Simulation summary

| compound | symmetry | functional | result |
|---|---|---|---|
| Sc6P3TeS2 | C2/m | DFT (r2SCAN) | 3d-projected electron count per Sc site in the occupied bands 1.9; Sc 3d-band center vs. EF (occupied states) -3.31 eV; 3p-projected electron count per P site in the occupied bands 4.1; P 3p-band center vs. EF (occupied states) -3.55 eV; 5s-projected electron count per Te site in the occupied bands 1.7; Te 5s-band center vs. EF (occupied states) -12.71 eV |
| Sc2Mg3In | Fmmm | DFT (r2SCAN) | 3d-projected electron count per Sc site in the occupied bands 2.0; Sc 3d-band center vs. EF (occupied states) -1.05 eV; 5s-projected electron count per In site in the occupied bands 1.5; In 5s-band center vs. EF (occupied states) -5.79 eV; 5p-projected electron count per In site in the occupied bands 3.4; In 5p-band center vs. EF (occupied states) -2.15 eV |
| Hg2CdGeF6 | C2/m | r2SCAN+rVV10 | 4p-projected electron count per Ge site in the occupied bands 0.7; mean energy of the filled germanium 4p states measured from the valence band edge -6.21 eV; 2p-projected electron count per F site in the occupied bands 5.6; mean energy of the filled fluorine 2p states measured from the valence band edge -4.38 eV |
| BaMg4Zn9 | I4/mcm | DFT (r2SCAN) | 5p-projected electron count per Ba site in the occupied bands 6.0; Ba 5p-band center vs. EF (occupied states) -13.71 eV; 3d-projected electron count per Zn site in the occupied bands 10; Zn 3d-band center vs. EF (occupied states) -7.64 eV |
| Y4Pd12Al | Im-3m | DFT (r2SCAN) | 4d-projected electron count per Y site in the occupied bands 1.9; Y 4d-band center vs. EF (occupied states) -3.13 eV; 4d-projected electron count per Pd site in the occupied bands 9.3; Pd 4d-band center vs. EF (occupied states) -3.25 eV; 3p-projected electron count per Al site in the occupied bands 2.1; Al 3p-band center vs. EF (occupied states) -3.69 eV |
| SrBiO2Cl | Cmcm | DFT (r2SCAN) | 6s-projected electron count per Bi site in the occupied bands 1.6; mean energy of the filled bismuth 6s states measured from the valence band edge -8.08 eV; 6p-projected electron count per Bi site in the occupied bands 1.5; mean energy of the filled bismuth 6p states measured from the valence band edge -3.00 eV; 2p-projected electron count per O site in the occupied bands 5.1; mean energy of the filled oxygen 2p states measured from the valence band edge -1.93 eV |
| Ca2NiPd3Sb4 | P-4m2 | DFT (r2SCAN) | 3d-projected electron count per Ni site in the occupied bands 9.0; Ni 3d-band center vs. EF (occupied states) -1.53 eV; 4d-projected electron count per Pd site in the occupied bands 9.4; Pd 4d-band center vs. EF (occupied states) -3.52 eV; 5s-projected electron count per Sb site in the occupied bands 1.7; Sb 5s-band center vs. EF (occupied states) -9.75 eV |
| CaThN2 | I41/amd | DFT (r2SCAN) | 6d-projected electron count per Th site in the occupied bands 1.9; mean energy of the filled thorium 6d states measured from the valence band edge -2.00 eV; 5f-projected electron count per Th site in the occupied bands 0.7; mean energy of the filled thorium 5f states measured from the valence band edge -1.15 eV; 2p-projected electron count per N site in the occupied bands 4.2; mean energy of the filled nitrogen 2p states measured from the valence band edge -1.36 eV |
| Cs2Pb2(CO3)3 | I213 | DFT (r2SCAN) | 5p-projected electron count per Cs site in the occupied bands 5.9; mean energy of the filled cesium 5p states measured from the valence band edge -7.59 eV; 6s-projected electron count per Pb site in the occupied bands 1.9; mean energy of the filled lead 6s states measured from the valence band edge -5.43 eV; 6p-projected electron count per Pb site in the occupied bands 0.9; mean energy of the filled lead 6p states measured from the valence band edge -4.14 eV |
| BaIrO5 | P-1 | DFT (r2SCAN) | 5p-projected electron count per Ba site in the occupied bands 5.9; mean energy of the filled barium 5p states measured from the valence band edge -11.04 eV; 5d-projected electron count per Ir site in the occupied bands 5.7; mean energy of the filled iridium 5d states measured from the valence band edge -6.52 eV; 2p-projected electron count per O site in the occupied bands 4.8; mean energy of the filled oxygen 2p states measured from the valence band edge -3.05 eV |
| Pd3AgZn12 | P4/mmm | DFT (r2SCAN) | 4d-projected electron count per Pd site in the occupied bands 9.6; Pd 4d-band center vs. EF (occupied states) -3.60 eV; 4d-projected electron count per Ag site in the occupied bands 9.8; Ag 4d-band center vs. EF (occupied states) -5.73 eV; 3d-projected electron count per Zn site in the occupied bands 10; Zn 3d-band center vs. EF (occupied states) -7.85 eV |
| Ba2NiPdO5 | Cmc21 | r2SCAN+U | 5p-projected electron count per Ba site in the occupied bands 5.8; Ba 5p-band center vs. EF (occupied states) -11.37 eV; 3d-projected electron count per Ni site in the occupied bands 8.1; Ni 3d-band center vs. EF (occupied states) -3.90 eV; 4d-projected electron count per Pd site in the occupied bands 8.1; Pd 4d-band center vs. EF (occupied states) -3.98 eV |